Calculated properties

PET-OMAD-S+D3(BJ) (machine-learned potential) run on Cd2MgS3 (P63mc, no. 186) finished: C44 = 13.60 GPa, Poisson's ratio (Voigt–Reuss–Hill average) = 0.388, longitudinal wave speed cL in a polycrystal = 4.508 km s⁻¹, polycrystalline transverse sound velocity = 1.927 km s⁻¹, Debye temperature from elastic constants = 227.0 K
PET-OMAD-S (machine-learned potential) run on InScN2 (P4/nmm, no. 129) finished: C44 = 120.0 GPa, Poisson's ratio (Voigt–Reuss–Hill average) = 0.245, longitudinal wave speed cL in a polycrystal = 7.122 km s⁻¹, polycrystalline transverse sound velocity = 4.138 km s⁻¹, Debye temperature from elastic constants = 599.3 K